strontium vanadium oxide (SrV10O15) (space group Cmce, No. 64), +3% [010] uniaxial strain by r2SCAN → energy relative to the unstrained cell -44.60 meV/atom
Pb4SbAsBr2 (space group I-4m2, No. 119), (001) plane strained biaxially by +4.5%, remaining dimensions unchanged by r2SCAN → energy relative to the unstrained cell 35.87 meV/atom, mean in-plane stress, positive in tension 3.442 GPa
Rh-Tl-Al compound Rh5TlAl4 (space group P4/mmm, No. 123), [100]–[001] shear strain: +3.6% by PET-OMAD-S (machine-learned potential) → energy relative to the unstrained cell 3.523 meV/atom, shear stress 2.212 GPa
ScRh4In3 (space group R-3m), +4.5% shear strain between [1-100] and [0001] by PBEsol → energy relative to the unstrained cell 6.216 meV/atom, shear stress 2.710 GPa
manganese telluride (MnTe) (space group P6_3/mmc, No. 194), biaxially strained by -2% in the (0001) plane by MACE-MPA-0 (machine-learned potential) → energy relative to the unstrained cell 4.425 meV/atom, mean in-plane stress, positive in tension -1.490 GPa
Sn2PtS3Se3 (space group P3m1), -0.8% biaxial strain in the (0001) plane by MACE-MPA-0+D3(BJ) (machine-learned potential) → energy relative to the unstrained cell 1.459 meV/atom, mean in-plane stress, positive in tension -1.308 GPa
SnPb4S3Se2 (space group I4/mmm, No. 139), +1% [110] uniaxial strain by PBEsol → energy relative to the unstrained cell 1.082 meV/atom, uniaxial stress, positive in tension 1.329 GPa
Fe-Pt-Al compound Fe3Pt12Al (space group P4/mmm, No. 123), biaxially strained by +1.5% in the (001) plane by HSE06 (remark: doubtful) → energy relative to the unstrained cell 6.008 meV/atom, mean in-plane stress, positive in tension 4.280 GPa
B19 AuTi martensite, +1.5% strain along the [010] axis, no transverse cell relaxation by EAM (force field) → energy relative to the unstrained cell 1.875 meV/atom, uniaxial stress, positive in tension 2.178 GPa
wolframite-type TaGaO4, biaxially strained by +2% in the (001) plane by r2SCAN → energy relative to the unstrained cell 9.525 meV/atom, mean in-plane stress, positive in tension 6.926 GPa
Si4CSn3 (space group Pmm2, No. 25), biaxially strained by -2% in the (001) plane by PET-MAD-S 1.6 (machine-learned potential) → energy relative to the unstrained cell 6.614 meV/atom, mean in-plane stress, positive in tension -2.446 GPa
Ta3W2Mo (space group Cmmm), -0.5% biaxial strain in the (100) plane by PBEsol (remark: doubtful) → energy relative to the unstrained cell 0.714 meV/atom
AgRhP2O8 (space group C2/m, No. 12), (001) plane strained biaxially by +3%, remaining dimensions unchanged by PBEsol (remark: doubtful) → energy relative to the unstrained cell 13.60 meV/atom, mean in-plane stress, positive in tension 6.259 GPa
Pb2SSe, two-dimensional (2D) nanosheet, ε_biax = -1.6% in plane by CHGNet 0.3.0 (machine-learned potential) → energy relative to the unstrained cell 2.362 meV/atom, mean in-plane stress, positive in tension -0.523 N/m
rocksalt TaC (space group Fm-3m, No. 225), +1.6% strain along the [110] axis, no transverse cell relaxation by MACE-MPA-0 (machine-learned potential) → energy relative to the unstrained cell 5.623 meV/atom, uniaxial stress, positive in tension 9.897 GPa
Hf-Ni-Ga compound Hf6NiGa2 (space group P-62m, No. 189), -1.5% [0001] uniaxial strain by PBEsol (remark: doubtful) → energy relative to the unstrained cell 2.247 meV/atom
SnGe4Se3Te2 (space group I4mm, No. 107), biaxially strained by -2% in the (110) plane by PBEsol → energy relative to the unstrained cell 9.226 meV/atom, mean in-plane stress, positive in tension -3.048 GPa
Ir-Co compound IrCo4 (space group C2/m, No. 12), -2.4% [100] uniaxial strain by PBEsol (remark: doubtful) → energy relative to the unstrained cell 8.181 meV/atom
monoclinic WNb12O33, biaxially strained by +1% in the (100) plane by PBEsol → energy relative to the unstrained cell 1.729 meV/atom, mean in-plane stress, positive in tension 2.180 GPa
L12 Pd3V, biaxially strained by +1% in the (001) plane by MEAM (force field) → energy relative to the unstrained cell 1.563 meV/atom, mean in-plane stress, positive in tension 1.685 GPa
Co3NiGe3Si (space group R3, No. 146), biaxially strained by -1.6% in the (10-10) plane by PET-MAD-S 1.6 (machine-learned potential) → energy relative to the unstrained cell 5.316 meV/atom, mean in-plane stress, positive in tension -4.783 GPa
hafnium niobium fluoride (HfNbF6) (space group Fm-3m, No. 225), biaxially strained by -0.5% in the (111) plane by CHGNet 0.3.0 (machine-learned potential) → energy relative to the unstrained cell 0.060 meV/atom, mean in-plane stress, positive in tension -0.062 GPa
MoF6 (space group Pnma), +0.75% uniaxial strain along [001] by rev-vdW-DF2 → energy relative to the unstrained cell 0.020 meV/atom, uniaxial stress, positive in tension 0.135 GPa
V-Mn-Fe compound V5MnFe4 (space group P4/mmm, No. 123), (001) plane strained biaxially by +3%, remaining dimensions unchanged by CHGNet 0.3.0 (machine-learned potential) → energy relative to the unstrained cell 28.95 meV/atom, mean in-plane stress, positive in tension 10.92 GPa